Calculated properties

Q: What does HSE06 on r2SCAN geometries give for an In atom (neighbours O at 2.02, 2.06, 2.14, 2.18 and 2.31 Å; nearest metal Ga at 3.02 Å; 4.73 Å from the defect) at an O vacancy (charge +1; the missing O was bonded to 2 Ga and 1 Zn; nearest metals Ga at 1.8 Å, Zn at 2.1 Å, Ga at 2.7 Å, Zn at 3.1 Å and Zn at 3.6 Å) in low-density a-InGaZnO4 model with ρ = 5.24 g·cm⁻³ (remark: a learned potential made the glass; this form is never the stable one in HSE06)?
A: The s-projected atomic spin population (PAW sphere) is 0.001 electrons, the atomic p spin population (PAW sphere) is 0.001 electrons and the atomic d spin population ρd within the PAW radius is 0.001 electrons.

Q: What does r²SCAN give for an O atom (neighbours Zn at 1.94 Å (which has 3 O), Zn at 1.95 Å (4 O), In at 2.07 Å (6 O), Zn at 2.17 Å (5 O); 3.28 Å from the defect) at an O vacancy (charge +1; the missing O was bonded to 4 Zn; nearest metals Zn at 1.8 Å, Zn at 1.9 Å, Zn at 2.0 Å, Zn at 3.0 Å and Zn at 3.3 Å) in a-InGaZnO (In:Ga:Zn = 1:1:4) (remark: a learned potential made the glass; it may ionize in a larger cell; this form is never the stable one in HSE06)?
A: The s-projected atomic spin population (PAW sphere) is 0.005 electrons and the atomic p spin population (PAW sphere) is 0.027 electrons.

Task: estimate the r²SCAN result for a Ga atom (neighbours O at 1.84, 1.89, 1.95, 2.01 and 2.02 Å; nearest metal Ga at 2.81 Å; 4.15 Å from the defect) at an O vacancy (charge +1; the missing O was bonded to 2 Ga and 2 Zn; nearest metals Ga at 1.8 Å, Zn at 2.0 Å, Zn at 2.2 Å, Ga at 2.3 Å and Ga at 3.2 Å) in amorphous Ga-Zn-O with Ga:Zn = 5:1 (remark: a learned potential made the glass; this form is never the stable one in HSE06).
Answer: s-projected atomic spin population (PAW sphere) 0.005 electrons, atomic p spin population (PAW sphere) 0.005 electrons and atomic d spin population ρd within the PAW radius 0.001 electrons

Task: estimate the HSE06 on r2SCAN geometries result for a Zn atom (neighbours O at 1.94, 1.96, 2.01 and 2.17 Å; H at 1.83 Å; nearest metal Zn at 2.67 Å; 1.83 Å from the defect) at interstitial H (charge 0; as H on metal; nearest metals Zn at 1.8 Å, Zn at 1.8 Å, Ga at 2.5 Å, Zn at 2.9 Å and Zn at 3.0 Å) in a-InGaZnO (In:Ga:Zn = 1:1:2) (remark: a learned potential made the glass; the structure isn't a minimum in HSE06; this form is never the stable one in HSE06).
Answer: s-projected atomic spin population (PAW sphere) -0.013 electrons, atomic p spin population (PAW sphere) -0.003 electrons and atomic d spin population ρd within the PAW radius 0.054 electrons

Task: estimate the HSE06 on r2SCAN geometries result for an In atom (neighbours O at 2.04, 2.08, 2.19, 2.21 and 2.23 Å; nearest metal Ga at 3.11 Å; 4.12 Å from the defect) at interstitial H (charge 0; as H on metal; nearest metals Zn at 1.7 Å, In at 2.2 Å, In at 2.8 Å, In at 3.0 Å and Ga at 3.2 Å) in a-InGaZnO (In:Ga:Zn = 10:1:1) (remark: a learned potential made the glass; the structure isn't a minimum in HSE06; this form is never the stable one in HSE06).
Answer: s-projected atomic spin population (PAW sphere) -0.003 electrons, atomic p spin population (PAW sphere) 0.000 electrons and atomic d spin population ρd within the PAW radius 0.003 electrons

Q: What does HSE06 on r2SCAN geometries give for a Zn atom (neighbours O at 1.87 and 1.90 Å; nearest metal Zn at 2.90 Å; 1.74 Å from the defect) with the most spin in its sphere at an O vacancy (charge +1; the missing O was bonded to 1 Ga and 3 Zn; nearest metals Zn at 1.7 Å, Zn at 2.0 Å, Zn at 2.6 Å, Ga at 2.7 Å and Ga at 3.4 Å) in a-InGaZnO (In:Ga:Zn = 1:3:6) (remark: a learned potential made the glass; this form is never the stable one in HSE06)?
A: The s-projected atomic spin population (PAW sphere) is 0.114 electrons, the atomic p spin population (PAW sphere) is 0.072 electrons and the atomic d spin population ρd within the PAW radius is 0.001 electrons.

Task: estimate the HSE06 on r2SCAN geometries result for a Ga atom (neighbours O at 1.86, 1.86, 1.93, 1.95 and 1.98 Å; nearest metal In at 2.99 Å; 2.12 Å from the defect) at an O vacancy (charge +1; the missing O was bonded to 1 In and 3 Ga; nearest metals Ga at 1.8 Å, Ga at 2.1 Å, Ga at 2.5 Å, In at 2.5 Å and Ga at 3.2 Å) in a-InGaZnO (In:Ga:Zn = 1:4:1) (remark: a learned potential made the glass; this form is never the stable one in HSE06).
Answer: s-projected atomic spin population (PAW sphere) 0.000 electrons, atomic p spin population (PAW sphere) 0.002 electrons and atomic d spin population ρd within the PAW radius 0.003 electrons

Q: What does LAK on r2SCAN geometries give for an In atom (neighbours O at 2.07, 2.16, 2.18, 2.23 and 2.27 Å; nearest metal In at 3.19 Å; 2.17 Å from the defect) at an O vacancy (charge +1; the missing O was bonded to 4 In; nearest metals In at 2.2 Å, In at 2.2 Å, In at 2.3 Å, In at 2.7 Å and In at 3.8 Å) in amorphous In-Ga-Zn oxide (In:Ga:Zn = 4:1:1) (remark: a learned potential made the glass; it may ionize in a larger cell; this form is never the stable one in HSE06)?
A: The s-projected atomic spin population (PAW sphere) is 0.024 electrons, the atomic p spin population (PAW sphere) is 0.015 electrons and the atomic d spin population ρd within the PAW radius is 0.004 electrons.

Q: What does HSE06 on r2SCAN geometries give for an O atom (neighbours Ga at 1.86 Å (which has 5 O), Zn at 1.91 Å (4 O), Zn at 1.94 Å (4 O); 2.46 Å from the defect) at interstitial H (charge 0; as H on metal; nearest metals Zn at 1.8 Å, Zn at 1.8 Å, Zn at 2.0 Å, Zn at 2.6 Å and Ga at 2.8 Å) in amorphous Ga-Zn-O with Ga:Zn = 1:2 (remark: a learned potential made the glass; the structure isn't a minimum in HSE06; this form is never the stable one in HSE06)?
A: The s-projected atomic spin population (PAW sphere) is 0.002 electrons and the atomic p spin population (PAW sphere) is 0.074 electrons.

Task: estimate the HSE06 on r2SCAN geometries result for a Ga atom (neighbours O at 1.88, 1.91, 1.95, 1.95 and 2.06 Å; nearest metal Ga at 2.87 Å; 3.17 Å from the defect) at interstitial H (charge 0; as unbonded H; nearest metals Ga at 2.6 Å, Ga at 2.9 Å, Ga at 2.9 Å, Ga at 2.9 Å and Ga at 3.0 Å) in amorphous Ga2O3 (remark: a learned potential made the glass; the structure isn't a minimum in HSE06; this form is never the stable one in HSE06).
Answer: s-projected atomic spin population (PAW sphere) -0.001 electrons, atomic p spin population (PAW sphere) -0.001 electrons and atomic d spin population ρd within the PAW radius 0.000 electrons

Q: What does LAK on r2SCAN geometries give for an In atom (neighbours O at 2.09, 2.17, 2.21 and 2.26 Å; nearest metal Zn at 3.01 Å; 2.01 Å from the defect) with the most spin in its sphere at an O vacancy (charge +1; the missing O was bonded to 2 In and 1 Zn; nearest metals In at 2.0 Å, Zn at 2.1 Å, In at 2.2 Å, In at 3.1 Å and In at 3.3 Å) in amorphous In-Zn-O with In:Zn = 1:1 (remark: a learned potential made the glass; it may ionize in a larger cell; this form is never the stable one in HSE06)?
A: The s-projected atomic spin population (PAW sphere) is 0.115 electrons, the atomic p spin population (PAW sphere) is 0.090 electrons and the atomic d spin population ρd within the PAW radius is -0.001 electrons.

Q: What does r²SCAN give for an In atom (neighbours O at 2.11, 2.12, 2.24, 2.25, 2.25, 2.41 and 2.52 Å; nearest metal Ga at 3.01 Å; 4.79 Å from the defect) at an O vacancy (charge +1; the missing O was bonded to 3 In and 1 Ga; nearest metals In at 2.1 Å, In at 2.2 Å, In at 2.5 Å, Ga at 3.2 Å and Ga at 3.2 Å) in amorphous In-Ga-O with In:Ga = 1:1 (remark: a learned potential made the glass; this form is never the stable one in HSE06)?
A: The s-projected atomic spin population (PAW sphere) is 0.005 electrons, the atomic p spin population (PAW sphere) is 0.002 electrons and the atomic d spin population ρd within the PAW radius is 0.000 electrons.

Q: What does r²SCAN give for an In atom (neighbours O at 2.07, 2.07, 2.12, 2.18 and 2.21 Å; nearest metal Zn at 3.03 Å; 4.06 Å from the defect) at an O vacancy (charge +1; the missing O was bonded to 2 In, 1 Ga and 1 Zn; nearest metals In at 1.7 Å, Ga at 1.8 Å, Zn at 2.6 Å, In at 2.6 Å and Ga at 3.7 Å) in amorphous In-Ga-Zn oxide (In:Ga:Zn = 1:3:2) (remark: a learned potential made the glass; this form is never the stable one in HSE06)?
A: The s-projected atomic spin population (PAW sphere) is -0.001 electrons, the atomic p spin population (PAW sphere) is -0.001 electrons and the atomic d spin population ρd within the PAW radius is 0.001 electrons.

Q: What does LAK on r2SCAN geometries give for a Ga atom (neighbours O at 1.82, 1.83 and 1.85 Å; nearest metal Zn at 3.14 Å; 1.9 Å from the defect) at an O vacancy (charge +1; the missing O was bonded to 2 Ga and 1 Zn; nearest metals Ga at 1.8 Å, Ga at 1.9 Å, Zn at 2.6 Å, Ga at 3.5 Å and Ga at 3.8 Å) in amorphous Ga-Zn-O with Ga:Zn = 1:1 (remark: a learned potential made the glass; this form is never the stable one in HSE06)?
A: The s-projected atomic spin population (PAW sphere) is 0.034 electrons, the atomic p spin population (PAW sphere) is 0.055 electrons and the atomic d spin population ρd within the PAW radius is 0.010 electrons.

Q: What does LAK on r2SCAN geometries give for an In atom (neighbours O at 2.04, 2.07, 2.12 and 2.14 Å; nearest metal In at 3.26 Å; 2.08 Å from the defect) with the most spin in its sphere at an O vacancy (charge +1; the missing O was bonded to 3 In; nearest metals In at 2.1 Å, In at 2.1 Å, In at 2.1 Å, Ga at 3.5 Å and In at 3.8 Å) in a-InGaZnO (In:Ga:Zn = 3:1:1) (remark: a learned potential made the glass; this form is never the stable one in HSE06)?
A: The s-projected atomic spin population (PAW sphere) is 0.039 electrons, the atomic p spin population (PAW sphere) is 0.038 electrons and the atomic d spin population ρd within the PAW radius is 0.012 electrons.

Q: What does r²SCAN give for a Ga atom (neighbours O at 1.82, 1.83, 1.88 and 2.01 Å; nearest metal In at 2.85 Å; 3.61 Å from the defect) at an O vacancy holding one H (charge 0; as H on metal; the missing O was bonded to 3 Ga; nearest metals Ga at 1.7 Å, Ga at 1.9 Å, Ga at 2.2 Å, In at 3.1 Å and Ga at 3.4 Å) in amorphous In-Ga oxide (In:Ga = 1:5) (remark: a learned potential made the glass; this form is never the stable one in HSE06)?
A: The s-projected atomic spin population (PAW sphere) is 0.009 electrons, the atomic p spin population (PAW sphere) is 0.006 electrons and the atomic d spin population ρd within the PAW radius is 0.005 electrons.